crystal  space group  method  heat of formation [eV/atom]
rhombohedral Cs2PbS2O8  R-3m  DFT (r2SCAN)  -1.82